Calculated properties

r²SCAN gives a neutral Y interstitial in Y2CuSe (P21/m) (32-atom cell) a DOS within ~0.4 eV of E_F of 0.580 states/eV per atom.
HSE06 gives the Re_Co defect in Co3Si (P63/mmc) (site fraction 1/18) a DOS within ~0.4 eV of E_F of 0.481 states/eV per atom.
r2SCAN+D3(BJ)-ATM gives Ba substituting for K (site 2 of 3) in K3WO3F3 (R3) (1 in 12) an energy of substitution of -0.19 eV.
LDA (VWN) gives the Cd_Ir defect in IrAl3 (P63/mmc) (25% Cd-doped) (remark: doubtful: the cells may differ in a second way, such as a distortion that only some of them made, so their differences needn't come from the stated change) a DOS within ~0.4 eV of E_F of 0.277 states/eV per atom.